{"formula": "AlGa4La", "sg": "Cmcm", "xc": "r²SCAN", "absorptive part of the interband relative permittivity at 3 eV": 16, "absorptive part of the interband relative permittivity at 5 eV": 5.8}
{"formula": "Fe5Mo2SiB2", "sg": "P4/mbm", "xc": "r²SCAN", "Fermi-level density of states [per eV per atom]": 0.60}
{"formula": "NiHfP", "sg": "Pnma", "xc": "r²SCAN", "remark": "metallic, and in good metals electrons carry most of the heat", "Pugh ratio (K/G)": 2.08, "longitudinal sound velocity vL [km s⁻¹]": 5.53, "shear sound velocity [km s⁻¹]": 2.99, "average acoustic velocity [km s⁻¹]": 3.34, "T_Debye [K]": 415, "theoretical minimum κL [W/(m K)]": 1.1}
{"formula": "C14H14BrFO", "sg": "P1", "xc": "r²SCAN+rVV10", "C45 [GPa]": -0.5, "C46 [GPa]": -0.5, "C56 [GPa]": -0.4}